Relaxed structures from a DFT study of these cases:
- an O vacancy with added 2 H near the interface of amorphous HfO2 on amorphous SiO2
- an O vacancy near the interface of amorphous HfO2 on amorphous SiO2

They can include metastable forms and reference structures, such as a clean host or a free molecule. Learned potentials proposed many of the starting structures, and made any amorphous part.

A periodic cell (H2Hf40O149Si35, charge +2), relaxed in r2SCAN:
226
Lattice="11 0 0 0 11 0 0 0 24.3671" pbc="T T T"
O 7.048 3.675 0.08
Hf 8.037 7.368 0.119
Si 8.013 2.361 0.164
Hf 3.287 10.757 0.219
O 0.806 8.664 0.531
O 1.185 3.274 0.577
O 7.048 1.243 0.926
Hf 4.346 7.613 0.872
O 9.331 2.789 1.062
Hf 10.595 4.638 1.113
O 6.259 8.044 1.244
O 1.578 0.258 1.304
Hf 10.797 10.299 1.282
O 8.721 5.803 1.423
O 9.039 8.699 1.431
Hf 7.275 10.085 1.489
O 3.965 0.891 1.865
O 3.426 9.283 1.854
O 9.069 0.145 2
Hf 2.214 2.108 2.073
O 0.633 5.892 2.29
O 3.433 6.711 2.44
O 4.203 3.376 2.473
Hf 5.682 1.954 2.621
O 7.396 3.019 2.941
O 5.842 10.81 2.906
O 0.223 1.547 3.037
O 0.217 9.131 2.993
Hf 9.278 1.902 3.093
Hf 7.885 4.981 3.115
O 9.812 4.14 3.228
Hf 1.642 7.635 3.184
O 1.64 3.55 3.425
O 7.585 9.219 3.361
O 5.96 5.54 3.543
Hf 9.357 8.336 3.464
Hf 3.72 10.471 3.476
Hf 3.987 5.071 3.59
O 2.59 1.049 3.955
Hf 0.387 4.993 4.315
O 8.335 6.682 4.271
O 8.236 0.635 4.41
O 10.923 7.107 4.447
O 2.784 8.765 4.428
O 5.48 1.706 4.597
O 2.195 6.007 4.58
Hf 6.682 10.202 4.869
Hf 1.149 2.014 5.017
O 9.997 2.364 5.245
O 4.687 10.25 5.207
O 3.931 3.932 5.304
O 7.541 4.442 5.371
O 6.168 8.26 5.438
O 9.343 9.103 5.42
O 4.49 6.352 5.531
Hf 6.542 6.301 5.569
O 0.339 0.199 5.792
O 1.293 3.9 5.846
O 10.158 5.257 6.032
Hf 9.237 0.417 6.129
Hf 4.127 8.426 6.077
Hf 4.541 2.239 6.244
Hf 9.856 7.276 6.244
Hf 8.932 3.665 6.495
Hf 2.792 5.231 6.51
O 2.525 1.691 6.625
O 7.352 10.678 6.756
O 8.034 6.774 7.01
O 8.371 1.872 7.215
O 0.47 8.089 7.18
O 2.82 9.741 7.165
Hf 0.897 10.067 7.293
O 3.176 7.054 7.463
O 4.865 0.641 7.559
O 5.949 2.925 7.567
O 3.485 3.807 7.918
O 5.07 8.849 7.881
O 1.275 5.496 8.005
O 10.001 10.627 7.959
O 5.812 5.794 8.087
O 0.184 2.852 8.237
Hf 6.742 1.029 8.273
Hf 2.112 2.416 8.474
O 8.851 4.251 8.458
Hf 1.652 7.384 8.818
O 1.761 0.287 8.892
Hf 7.782 6.081 8.921
Hf 3.96 10.386 8.885
Hf 5.134 4.027 9.24
Hf 10.864 4.596 9.184
O 9.81 6.508 9.181
Hf 4.863 7.39 9.223
O 3.101 8.543 9.578
O 8.459 1.151 9.722
O 0.359 8.997 9.654
O 6.036 10.521 9.673
H 1.506 0.157 9.823
O 6.883 7.632 9.779
O 3.739 5.837 9.911
Hf 9.816 10.684 9.894
O 6.063 2.269 10.027
O 6.91 4.697 10.192
O 1.504 3.626 10.339
O 1.038 6.284 10.518
Hf 7.993 2.999 10.566
O 8.898 9.105 10.595
O 9.919 3.664 10.857
Hf 10.386 7.604 10.901
O 4.114 3.719 11.118
Hf 6.885 9.326 11.068
O 0.137 0.664 11.153
O 4.984 8.321 11.176
O 3.718 10.636 11.18
Hf 4.23 1.729 11.364
Hf 2.669 5.127 11.461
H 0.499 0.107 11.872
Hf 0.378 2.755 11.887
O 8.996 6.551 11.93
Si 4.08 9.33 12.094
O 7.655 10.839 12.132
O 2.41 1.926 12.358
O 7.95 2.439 12.402
O 0.278 8.026 12.586
O 5.577 1.418 12.729
O 7.207 8.113 12.937
Si 7.154 1.132 12.971
O 0.988 4.367 12.966
O 2.918 8.703 13.006
O 3.445 5.961 13.066
O 5.303 9.738 13.151
Si 8.363 6.998 13.33
O 0.294 1.928 13.691
O 1.656 10.781 13.652
Si 1.8 1.369 13.806
Si 10.997 7.652 14.133
Si 6.147 8.693 14.091
O 9.611 4.165 14.245
O 7.655 5.833 14.181
O 9.389 7.795 14.311
Si 2.19 9.404 14.295
Si 0.188 4.599 14.429
Si 4.287 6.092 14.435
O 7.493 0.942 14.536
O 5.276 7.407 14.456
O 5.045 4.663 14.628
O 0.396 6.177 14.602
O 2.767 1.834 14.966
O 0.944 8.648 14.971
Si 8.369 4.738 15.155
O 7.048 9.44 15.196
O 3.279 9.662 15.438
Si 7.737 10.867 15.699
O 7.193 3.786 15.753
O 0.705 3.885 15.765
O 3.446 6.32 15.815
Si 5.576 3.902 15.972
O 4.924 2.433 16.217
O 9.304 10.899 16.153
O 9.137 5.427 16.394
Si 3.397 1.956 16.46
O 0.352 1.446 16.812
Si 3.409 9.998 17.019
O 6.998 0.272 17.066
Si 0.899 2.973 17.09
O 3.147 0.569 17.229
O 5.038 4.778 17.241
O 2.506 3.007 17.302
Si 4.169 6.158 17.273
Si 10.045 0.656 17.401
O 4.931 9.811 17.388
O 5.267 7.307 17.552
O 2.509 9.015 17.913
Si 8.944 5.716 17.969
Si 6.223 10.348 18.124
O 9.175 1.814 18.165
O 7.616 6.538 18.182
O 0.162 3.484 18.442
O 3.051 6.405 18.416
O 10.211 6.56 18.485
Si 6.45 7.494 18.638
O 7.017 9.009 18.569
O 10.393 10.578 18.562
O 8.719 4.337 18.767
Si 9.69 3.091 19.035
Si 2.627 7.857 19.05
O 5.926 0.231 19.429
O 1.203 7.699 19.73
Si 10.674 7.259 19.86
O 5.963 7.092 20.133
Si 9.876 10.213 20.063
O 3.691 8.352 20.187
O 9.833 8.605 20.204
O 8.399 10.795 20.352
Si 6.973 0.497 20.623
O 9.646 2.822 20.646
O 7.153 2.084 20.781
O 10.478 6.182 21.066
Si 4.746 7.527 21.111
O 10.89 10.893 21.14
Si 8.328 2.828 21.6
O 3.933 6.258 21.702
O 7.802 4.303 21.999
O 6.314 10.924 21.974
O 5.405 8.454 22.295
Si 0.403 0.325 22.598
O 0.959 1.866 22.604
Si 10.669 6.581 22.625
O 1.043 7.502 22.577
O 5.197 4.205 22.688
O 2.582 4.107 22.79
Si 3.873 5.128 22.876
O 1.71 10.283 22.95
O 8.533 2.026 23.021
Si 6.124 9.727 23.003
Si 6.69 4.613 23.147
O 9.437 7.456 23.144
Si 1.943 2.802 23.513
Si 1.599 8.664 23.508
O 6.779 6.147 23.574
O 10.792 5.336 23.669
O 3.189 8.62 23.829
O 7.5 9.359 23.795
O 10.409 10.991 23.805
O 3.058 1.791 24.126
O 3.935 5.922 24.28
O 5.243 10.28 24.27

A periodic cell (H2Hf40O149Si35, charge +2), relaxed in r2SCAN:
226
Lattice="11 0 0 0 11 0 0 0 24.3671" pbc="T T T"
O 7.047 3.685 0.074
Hf 8.051 7.367 0.147
Si 8.007 2.369 0.176
Hf 3.339 10.765 0.215
O 1.209 3.272 0.574
O 0.872 8.706 0.668
O 7.04 1.259 0.937
Hf 4.365 7.605 0.876
O 9.321 2.789 1.083
Hf 10.6 4.604 1.131
O 6.273 8.036 1.248
O 1.669 0.267 1.322
O 9.042 8.702 1.45
Hf 10.844 10.413 1.421
O 8.724 5.809 1.465
Hf 7.264 10.083 1.491
O 3.502 9.301 1.846
O 4.01 0.911 1.864
O 9.02 0.137 2.025
Hf 2.261 2.12 2.06
O 0.643 5.868 2.286
O 3.431 6.717 2.437
O 4.173 3.39 2.508
Hf 5.676 1.964 2.662
O 5.851 10.822 2.939
O 0.163 1.391 2.969
O 7.382 3.038 2.962
Hf 9.242 1.889 3.108
O 0.194 9.165 3.063
O 9.802 4.123 3.244
Hf 7.899 4.991 3.155
Hf 1.604 7.635 3.154
O 1.522 3.469 3.411
O 7.545 9.178 3.358
Hf 9.333 8.334 3.457
Hf 3.729 10.469 3.472
Hf 4.01 5.112 3.613
O 5.976 5.55 3.583
O 2.581 1.046 3.934
Hf 0.381 4.975 4.317
O 8.34 6.679 4.334
O 8.19 0.624 4.416
O 10.903 7.094 4.412
O 2.78 8.747 4.396
O 5.441 1.72 4.632
O 2.184 5.99 4.564
Hf 6.673 10.159 4.878
Hf 1.137 1.975 5.002
O 9.99 2.326 5.222
O 4.679 10.22 5.21
O 3.91 3.928 5.303
O 7.553 4.424 5.425
O 9.299 9.117 5.419
O 4.466 6.332 5.526
O 6.151 8.223 5.465
Hf 6.526 6.268 5.631
O 0.327 0.164 5.778
O 1.283 3.877 5.829
O 10.157 5.25 6.035
Hf 9.227 0.39 6.111
Hf 4.1 8.396 6.061
Hf 9.822 7.26 6.21
Hf 4.505 2.254 6.28
Hf 8.966 3.635 6.523
Hf 2.759 5.212 6.509
O 2.495 1.685 6.61
O 7.326 10.656 6.772
O 8.029 6.774 7.038
O 0.446 8.061 7.13
O 8.342 1.851 7.189
O 2.789 9.689 7.16
Hf 0.864 10.036 7.299
O 3.166 7.027 7.467
O 4.814 0.624 7.566
O 5.913 2.894 7.653
O 3.443 3.775 7.908
O 5.039 8.816 7.882
O 9.998 10.672 7.948
O 1.242 5.494 7.992
O 5.796 5.783 8.064
O 0.136 2.899 8.157
Hf 6.721 0.985 8.254
Hf 2.041 2.391 8.473
O 8.809 4.227 8.484
Hf 1.624 7.376 8.794
O 1.801 0.261 8.864
Hf 7.766 6.059 8.926
Hf 3.935 10.332 8.858
Hf 10.841 4.601 9.199
O 9.782 6.493 9.207
Hf 4.84 7.358 9.237
Hf 5.062 4.026 9.276
O 3.095 8.502 9.602
O 0.344 8.971 9.569
O 6.044 10.481 9.627
O 8.357 1.172 9.71
H 1.407 0.251 9.773
O 6.879 7.623 9.771
O 3.753 5.779 9.924
Hf 9.813 10.778 9.883
O 5.961 2.239 10.165
O 6.851 4.675 10.191
O 1.463 3.622 10.291
O 1.028 6.282 10.495
Hf 7.964 3.012 10.561
O 8.921 9.179 10.695
O 0.123 0.873 10.786
O 9.876 3.664 10.867
Hf 10.367 7.646 10.885
Hf 6.896 9.313 11.031
O 4.029 3.696 11.168
O 5.002 8.311 11.198
O 3.794 10.635 11.169
Hf 4.181 1.729 11.259
Hf 2.573 5.115 11.487
Hf 0.341 2.602 11.787
O 8.959 6.586 11.901
Si 4.083 9.321 12.098
O 7.442 10.915 12.124
O 2.393 1.828 12.278
O 7.9 2.479 12.433
O 0.309 7.947 12.559
O 1.003 4.292 12.928
O 5.532 1.531 13.044
O 7.215 8.166 12.952
O 2.889 8.701 12.968
Si 7.197 1.175 13.059
O 3.409 5.95 13.062
O 5.239 9.746 13.218
Si 8.366 7.028 13.319
O 0.28 1.838 13.627
Si 1.811 1.369 13.766
H 5.159 1.798 13.9
O 1.877 10.804 13.95
Si 0.025 7.606 14.107
Si 6.12 8.688 14.099
O 9.606 4.144 14.24
O 7.673 5.853 14.174
O 9.42 7.797 14.291
Si 0.201 4.541 14.378
Si 4.278 6.075 14.411
O 5.289 7.365 14.41
Si 2.273 9.319 14.354
O 7.585 0.927 14.59
O 5.055 4.653 14.601
O 0.4 6.122 14.572
O 2.797 2.088 14.807
O 0.972 8.595 14.951
Si 8.389 4.758 15.147
O 7.004 9.429 15.229
O 3.407 9.332 15.5
O 0.69 3.834 15.739
O 7.203 3.802 15.739
O 3.456 6.297 15.801
Si 7.71 10.828 15.765
Si 5.59 3.926 15.961
O 4.931 2.435 16.122
Si 3.377 1.981 16.323
O 9.245 10.816 16.289
O 9.137 5.45 16.395
O 0.317 1.411 16.81
O 3.107 0.507 16.884
O 6.856 0.289 17.042
Si 3.382 9.93 17.009
Si 0.884 2.935 17.068
O 5.035 4.772 17.235
Si 4.2 6.184 17.249
O 2.498 2.936 17.281
Si 10.045 0.622 17.468
O 5.34 7.309 17.465
O 4.811 9.823 17.658
O 2.401 9.06 17.943
Si 8.964 5.713 17.978
O 9.17 1.783 18.22
O 7.66 6.562 18.232
Si 6.19 10.376 18.185
O 0.167 3.46 18.425
O 3.105 6.474 18.402
O 10.243 6.525 18.516
O 7.039 9.042 18.532
Si 6.471 7.524 18.607
O 10.449 10.584 18.643
O 8.724 4.319 18.748
Si 9.701 3.084 19.046
Si 2.615 7.893 19.063
O 5.974 0.272 19.489
O 1.224 7.653 19.779
Si 10.69 7.231 19.893
O 5.932 7.138 20.086
Si 9.904 10.191 20.127
O 3.674 8.403 20.196
O 9.851 8.581 20.227
O 8.427 10.777 20.399
Si 7.026 0.522 20.674
O 9.691 2.858 20.664
O 7.213 2.109 20.8
O 10.505 6.168 21.11
Si 4.739 7.567 21.097
O 10.89 10.855 21.233
Si 8.377 2.861 21.625
O 3.943 6.29 21.697
O 7.838 4.333 22.015
O 6.355 10.97 22.026
O 5.425 8.492 22.268
O 0.981 1.861 22.62
Si 0.416 0.323 22.675
O 5.218 4.231 22.656
Si 10.672 6.577 22.668
O 1.034 7.511 22.679
O 2.601 4.115 22.776
Si 3.888 5.145 22.86
O 8.566 2.048 23.04
Si 6.161 9.735 23.01
O 1.72 10.281 23.019
Si 6.703 4.632 23.146
O 9.435 7.453 23.16
Si 1.972 2.809 23.508
O 6.782 6.162 23.586
Si 1.605 8.671 23.607
O 10.776 5.319 23.696
O 3.212 8.618 23.844
O 7.529 9.349 23.799
O 10.448 0.025 23.91
O 3.097 1.807 24.121
O 3.947 5.918 24.274
O 5.293 10.275 24.293

A periodic cell (H2Hf40O149Si35, charge +2), relaxed in r2SCAN:
226
Lattice="11 0 0 0 11 0 0 0 24.3671" pbc="T T T"
O 7.062 3.681 0.061
Hf 8.038 7.372 0.115
Si 8.024 2.365 0.152
Hf 3.302 10.759 0.223
O 1.186 3.284 0.568
O 0.834 8.668 0.561
O 7.065 1.247 0.914
Hf 4.35 7.606 0.878
O 9.335 2.797 1.057
Hf 10.599 4.637 1.12
O 6.262 8.041 1.228
O 1.593 0.265 1.308
Hf 10.813 10.313 1.301
O 8.714 5.804 1.409
O 9.049 8.701 1.426
Hf 7.288 10.1 1.482
O 3.462 9.3 1.843
O 3.984 0.9 1.857
O 9.077 0.148 2.01
Hf 2.235 2.128 2.061
O 0.615 5.92 2.293
O 3.423 6.718 2.442
O 4.192 3.381 2.467
Hf 5.68 1.964 2.635
O 7.399 3.02 2.937
O 5.863 10.83 2.913
O 0.221 1.589 3.005
O 0.209 9.148 3.009
Hf 9.272 1.913 3.093
Hf 7.877 4.986 3.092
O 9.808 4.157 3.222
Hf 1.634 7.65 3.182
O 7.576 9.205 3.338
O 1.653 3.59 3.407
O 5.948 5.522 3.535
Hf 9.351 8.333 3.459
Hf 3.732 10.486 3.474
Hf 3.961 5.072 3.594
O 2.582 1.061 3.93
O 8.322 6.671 4.249
Hf 0.369 5.034 4.316
O 8.218 0.639 4.408
O 2.799 8.774 4.395
O 10.916 7.138 4.466
O 5.431 1.736 4.602
O 2.188 6.036 4.592
Hf 6.703 10.178 4.863
Hf 1.146 2.058 4.977
O 9.972 2.387 5.235
O 4.715 10.223 5.186
O 3.898 3.945 5.306
O 7.535 4.428 5.384
O 6.194 8.24 5.429
O 9.289 9.106 5.413
O 4.501 6.33 5.539
Hf 6.553 6.285 5.551
O 0.305 0.242 5.676
O 1.258 3.939 5.827
O 10.134 5.294 6.028
Hf 4.147 8.386 6.043
Hf 9.222 0.455 6.132
Hf 4.504 2.273 6.262
Hf 9.848 7.311 6.269
Hf 8.945 3.682 6.505
Hf 2.761 5.215 6.539
O 2.502 1.737 6.567
O 7.332 10.684 6.778
O 8.022 6.758 7.028
O 2.823 9.667 7.042
O 8.331 1.895 7.218
O 0.441 8.155 7.194
Hf 0.933 10.17 7.183
O 4.824 0.643 7.526
O 3.18 7.039 7.49
O 5.923 2.914 7.638
O 3.435 3.76 7.938
O 5.05 8.847 7.851
O 10.044 10.668 7.896
O 1.226 5.55 7.99
O 5.785 5.806 8.128
O 0.159 2.904 8.169
Hf 6.712 0.995 8.266
Hf 2.018 2.281 8.514
O 8.843 4.261 8.477
O 1.779 0.269 8.694
Hf 1.609 7.43 8.789
Hf 3.803 10.403 8.751
Hf 7.776 6.08 8.944
Hf 5.101 4.085 9.227
Hf 10.86 4.609 9.191
O 9.795 6.535 9.193
Hf 4.83 7.431 9.23
O 3.089 8.578 9.582
O 8.355 1.082 9.719
O 0.333 8.994 9.693
O 5.841 10.543 9.748
O 6.861 7.665 9.769
Hf 9.996 10.73 9.862
O 3.771 5.835 9.956
O 5.967 2.256 10.124
O 6.908 4.647 10.178
O 1.471 3.635 10.311
Hf 8.016 2.957 10.54
O 1.04 6.312 10.505
O 8.927 9.232 10.701
O 0.044 0.945 10.922
O 9.879 3.697 10.882
Hf 10.351 7.646 10.908
Hf 6.901 9.358 11.006
O 4.024 3.673 11.069
Hf 4.259 1.765 11.231
O 4.98 8.345 11.273
Hf 2.582 5.143 11.47
O 3.525 10.547 11.481
H 2.57 10.679 11.632
Hf 0.356 2.658 11.823
O 8.894 6.584 11.852
O 7.341 10.883 12.206
O 2.465 1.867 12.323
Si 4.076 9.177 12.31
O 7.858 2.456 12.419
O 0.273 7.927 12.603
O 1.028 4.371 12.947
O 7.172 8.16 12.941
Si 7.158 1.179 13.1
O 5.489 1.513 13.082
O 3.49 5.919 13.051
O 2.862 8.549 13.137
Si 8.307 6.994 13.278
O 5.175 9.722 13.392
O 0.347 1.928 13.695
O 1.733 10.735 13.667
Si 1.83 1.332 13.764
H 5.074 1.706 13.939
O 7.635 5.795 14.116
Si 10.955 7.6 14.146
O 9.625 4.157 14.233
Si 6.162 8.674 14.165
O 9.346 7.741 14.282
Si 0.218 4.568 14.394
Si 4.307 6.055 14.434
Si 2.127 9.35 14.377
O 5.329 7.348 14.497
O 7.568 0.954 14.628
O 5.058 4.62 14.63
O 0.393 6.147 14.642
O 2.857 1.778 14.908
O 0.829 8.652 15.004
Si 8.384 4.752 15.123
O 7.102 9.421 15.238
O 3.211 9.583 15.523
O 7.221 3.786 15.746
O 0.71 3.851 15.747
O 3.465 6.284 15.815
Si 7.799 10.828 15.764
Si 5.61 3.896 15.982
O 4.97 2.399 16.153
O 9.364 10.85 16.191
Si 3.429 1.934 16.425
O 9.113 5.487 16.358
O 0.416 1.412 16.814
O 7.041 0.236 17.114
Si 0.935 2.955 17.069
Si 3.413 9.985 17.071
O 3.192 0.57 17.232
O 2.551 3.007 17.243
O 5.044 4.742 17.251
Si 4.184 6.138 17.277
Si 10.118 0.624 17.422
O 4.949 9.79 17.386
O 5.302 7.269 17.553
Si 8.968 5.708 17.95
O 2.509 9.044 17.998
O 9.239 1.781 18.168
O 7.642 6.508 18.243
Si 6.232 10.315 18.153
O 0.22 3.456 18.435
O 3.07 6.41 18.417
O 10.24 6.538 18.48
O 7.016 8.975 18.602
O 10.464 10.553 18.584
O 8.766 4.3 18.698
Si 6.461 7.456 18.667
Si 9.74 3.074 19.022
Si 2.64 7.844 19.088
O 5.928 0.209 19.446
O 1.221 7.654 19.763
Si 10.685 7.232 19.866
Si 9.902 10.191 20.071
O 5.958 7.053 20.153
O 3.709 8.345 20.212
O 9.848 8.584 20.198
O 8.419 10.779 20.321
Si 7.001 0.489 20.617
O 9.676 2.836 20.635
O 7.192 2.076 20.752
O 10.478 6.165 21.076
Si 4.759 7.518 21.139
O 10.895 10.874 21.161
Si 8.352 2.833 21.585
O 3.931 6.263 21.729
O 7.807 4.303 21.972
O 6.355 10.932 21.977
O 5.431 8.462 22.296
Si 0.411 0.318 22.615
O 0.965 1.86 22.604
Si 10.666 6.582 22.633
O 1.038 7.505 22.593
O 5.206 4.203 22.676
O 2.588 4.104 22.785
Si 3.881 5.118 22.889
O 8.552 2.035 23.008
Si 6.144 9.738 23.005
O 1.718 10.278 22.965
Si 6.701 4.615 23.128
O 9.435 7.465 23.136
Si 1.945 2.803 23.511
O 6.791 6.151 23.548
Si 1.61 8.659 23.526
O 10.786 5.338 23.675
O 3.203 8.608 23.826
O 7.516 9.369 23.799
O 10.415 10.989 23.819
O 3.062 1.8 24.132
O 3.951 5.901 24.298
O 5.256 10.3 24.258

A periodic cell (H2Hf40O149Si35, charge +2), relaxed in r2SCAN:
226
Lattice="11 0 0 0 11 0 0 0 24.3671" pbc="T T T"
O 7.072 3.711 0.095
Hf 8.065 7.389 0.136
Si 8.031 2.395 0.183
Hf 3.341 10.781 0.223
O 1.219 3.301 0.568
O 0.884 8.722 0.629
O 7.062 1.279 0.936
Hf 4.38 7.637 0.866
O 9.34 2.817 1.095
Hf 10.625 4.63 1.139
O 6.289 8.058 1.228
O 1.653 0.299 1.298
O 9.091 8.739 1.408
Hf 10.845 10.4 1.363
O 8.736 5.858 1.484
Hf 7.29 10.109 1.467
O 4.034 0.922 1.87
O 3.509 9.342 1.86
O 9.05 0.16 2.016
Hf 2.274 2.142 2.051
O 0.65 5.926 2.285
O 3.451 6.751 2.431
O 4.2 3.422 2.48
Hf 5.691 1.996 2.654
O 0.195 1.485 2.98
O 7.405 3.047 2.985
O 0.22 9.186 3.04
O 5.897 10.828 2.966
Hf 9.258 1.907 3.112
O 9.825 4.155 3.245
Hf 7.913 5.015 3.162
Hf 1.645 7.678 3.164
O 7.571 9.132 3.288
O 1.579 3.537 3.389
Hf 9.371 8.315 3.414
Hf 3.799 10.508 3.492
Hf 4.009 5.136 3.595
O 5.985 5.543 3.606
O 2.585 1.042 3.918
Hf 0.392 5.036 4.306
O 8.374 6.673 4.339
O 8.211 0.612 4.414
O 10.936 7.152 4.43
O 2.857 8.783 4.386
O 5.356 1.759 4.599
O 2.203 6.043 4.57
Hf 6.794 10.074 4.859
Hf 1.134 2.019 4.96
O 9.98 2.343 5.223
O 3.862 3.96 5.266
O 4.78 10.22 5.265
O 6.176 8.176 5.441
O 9.221 9.131 5.367
O 7.577 4.42 5.452
O 4.483 6.298 5.568
O 0.315 0.21 5.718
Hf 6.543 6.23 5.682
O 1.257 3.916 5.804
O 10.163 5.303 6.023
Hf 9.226 0.431 6.136
Hf 4.122 8.34 6.059
Hf 4.458 2.357 6.244
Hf 9.817 7.306 6.212
Hf 9.022 3.661 6.537
Hf 2.731 5.21 6.539
O 2.501 1.728 6.558
H 4.838 10.893 6.569
O 7.325 10.668 6.789
O 8.047 6.794 7.066
O 2.817 9.665 7.063
O 8.328 1.885 7.208
O 0.417 8.121 7.165
Hf 0.913 10.131 7.24
O 4.822 0.507 7.382
O 3.149 7.031 7.481
O 5.879 2.843 7.616
O 3.431 3.757 7.899
O 5.028 8.835 7.863
O 10.015 10.645 7.908
O 1.22 5.515 7.996
O 5.821 5.784 8.045
O 0.126 2.907 8.107
Hf 6.739 1.007 8.289
Hf 1.989 2.273 8.494
O 8.835 4.247 8.482
O 1.778 0.266 8.723
Hf 1.569 7.391 8.79
Hf 3.756 10.351 8.852
Hf 7.79 6.078 8.966
Hf 5.098 4.043 9.239
Hf 10.85 4.578 9.219
O 9.805 6.482 9.237
Hf 4.828 7.386 9.217
O 3.06 8.531 9.579
O 8.346 1.077 9.687
O 0.324 8.962 9.656
O 6.839 7.636 9.77
O 5.818 10.548 9.763
O 3.785 5.781 9.921
Hf 9.918 10.692 9.875
O 6.019 2.272 10.053
O 6.888 4.665 10.179
O 1.476 3.562 10.275
O 1.051 6.275 10.519
Hf 8.002 2.962 10.556
O 8.892 9.133 10.643
O 0.018 0.877 10.902
O 9.899 3.656 10.873
Hf 10.357 7.625 10.93
O 4.059 3.644 11.066
Hf 6.881 9.337 11.051
O 4.95 8.287 11.221
Hf 4.303 1.708 11.287
O 3.469 10.476 11.381
Hf 2.597 5.068 11.461
H 2.527 10.643 11.57
Hf 0.353 2.574 11.829
O 8.956 6.546 11.92
O 7.556 10.815 12.167
O 2.438 1.807 12.266
Si 4.057 9.136 12.254
O 7.882 2.416 12.394
O 0.278 8.022 12.596
O 5.511 1.364 12.766
O 1.025 4.305 12.929
O 7.199 8.126 12.943
Si 7.096 1.12 12.997
O 3.471 5.872 13.027
O 2.883 8.527 13.142
Si 8.35 6.992 13.331
O 5.227 9.691 13.254
O 0.357 1.816 13.671
Si 1.893 1.361 13.779
O 1.995 10.768 13.863
Si 10.993 7.644 14.138
Si 6.144 8.644 14.128
O 9.629 4.157 14.231
O 7.662 5.821 14.189
O 9.384 7.775 14.313
Si 0.222 4.572 14.372
Si 4.297 6.018 14.407
O 5.297 7.324 14.414
Si 2.254 9.304 14.454
O 7.467 0.925 14.552
O 5.069 4.606 14.624
O 0.419 6.159 14.554
O 2.82 2.073 14.858
O 0.893 8.662 15.011
Si 8.398 4.73 15.156
O 7.012 9.404 15.242
O 3.369 9.333 15.606
O 0.709 3.877 15.736
Si 7.647 10.861 15.737
O 7.224 3.777 15.768
O 3.454 6.276 15.78
Si 5.607 3.899 15.995
O 4.933 2.447 16.272
O 9.181 10.887 16.271
Si 3.385 1.993 16.378
O 9.157 5.428 16.398
O 0.275 1.453 16.801
O 6.77 0.295 17.008
O 3.072 0.527 16.953
Si 0.871 2.965 17.062
Si 3.342 9.959 17.106
O 5.081 4.821 17.238
Si 4.215 6.207 17.227
O 2.475 2.954 17.308
O 5.332 7.364 17.424
Si 9.999 0.668 17.451
O 4.751 9.841 17.798
Si 8.951 5.73 17.97
O 2.341 9.086 18.014
O 9.135 1.819 18.232
O 7.648 6.597 18.172
Si 6.169 10.405 18.197
O 0.136 3.502 18.408
O 3.125 6.5 18.386
O 10.224 6.548 18.514
O 7.043 9.078 18.514
Si 6.467 7.561 18.567
O 10.408 10.609 18.61
O 8.698 4.358 18.777
Si 9.683 3.121 19.047
Si 2.609 7.888 19.088
O 6.013 0.32 19.493
O 1.233 7.588 19.808
Si 10.683 7.234 19.894
O 5.934 7.17 20.05
Si 9.916 10.216 20.109
O 3.659 8.404 20.226
O 9.882 8.607 20.223
O 8.447 10.794 20.439
Si 7.049 0.551 20.688
O 9.706 2.889 20.666
O 7.233 2.136 20.824
O 10.474 6.176 21.114
Si 4.759 7.579 21.088
O 10.934 10.888 21.187
Si 8.401 2.89 21.636
O 3.987 6.29 21.695
O 7.86 4.359 22.032
O 6.354 10.998 22.03
O 5.447 8.503 22.26
Si 0.442 0.342 22.639
O 1.011 1.879 22.614
O 5.237 4.233 22.682
Si 10.677 6.596 22.663
O 1.051 7.515 22.659
O 2.621 4.136 22.78
Si 3.914 5.159 22.865
Si 6.166 9.755 23.003
O 1.743 10.297 22.992
O 8.596 2.078 23.052
Si 6.722 4.649 23.159
O 9.453 7.49 23.157
Si 1.989 2.831 23.509
O 6.797 6.181 23.586
Si 1.623 8.686 23.572
O 10.776 5.347 23.704
O 3.226 8.642 23.84
O 7.54 9.378 23.791
O 10.458 0.03 23.86
O 3.111 1.836 24.144
O 3.967 5.946 24.274
O 5.298 10.287 24.292
